Computed values

Compound	Space group	Case	Functional	Remark	Surface energy γ [J/m2]
Cu3Sn	Pm-3m, cubic	(111) surface plane, film thickness 8.8 Å	DFT-HSE06	doubtful: it includes the strain energy of another functional's geometry	0.8
Ag2SnSe2Te	Cmc21, orthorhombic	(010) surface plane, film thickness 7.5 Å	r2SCAN+SOC	doubtful: it includes the strain energy of another functional's geometry	0.1
CuInSn2	P4/mmm, tetragonal	(110) surface plane, film thickness 6.8 Å	DFT-HSE06	doubtful: it includes the strain energy of another functional's geometry	0.3
MgSeO3	Pnma, orthorhombic	(100) surface plane, film thickness 11.8 Å	DFT-PBEsol	-	0.6
Ba5CaMg4	P4/mmm, tetragonal	(101) surface plane, film thickness 12.7 Å	MS0	doubtful: it includes the strain energy of another functional's geometry	0.5
YSeO3F	P21/m, monoclinic	(010) surface plane, film thickness 7.0 Å	DFT-PBEsol	-	0.4
Y2BiTe	R-3m, rhombohedral	(11-20) surface plane, film thickness 4.4 Å	DFT-r2SCAN	-	0.8
Zr4InGeN2	P-6m2, hexagonal	(11-20) surface plane, film thickness 6.5 Å	HISS	doubtful: it includes the strain energy of another functional's geometry	1.7